Simulation summary

When Se substituting for Br (site 2 of 2) in ScTl2InBr6 in R3 (1 in 18) is calculated with HSE, the unit-cell edge length a is 7.938 Å, the c-axis length is 20.14 Å and the per-atom volume change ΔV/V0 is -3.054 %.
We ran r²SCAN on Tl2InBiBr6 in R3 and found that its unit-cell edge length a is 8.146 Å and its c-axis length is 20.56 Å.